Simulation summary

compound  system  method  remark  result
atomic Cl adsorbed on aminated monoclinic HfO2(001), with 3.8 bridging NH2 and 3.8 bridging OH per nm²  0.95 adsorbates per nm²  r²SCAN+rVV10  the surface is metastable, as it has a lower form  shortest bond from adsorbate Cl to surface Hf 2.60 Å
atomic chlorine adsorbed on HfN(100) exposing both Hf and N atoms  -  rev-vdW-DF2  the program warned about an electronic state  shortest bond from adsorbate Cl to surface Hf 2.46 Å
Si-terminated HfSi(210) (lattice constants b < c < a) with adsorbed CH$_{3}$Cl  -  rev-vdW-DF2  -  shortest bond from adsorbate Cl to surface Hf 2.67 Å; C-H bond length within the adsorbate 1.09 Å; C-Cl bond length within the adsorbate 1.82 Å